{"formula": "PtPdSe2S2", "case": "sheet", "xc": "PBEsol", "ionization energy [eV]": 5.50}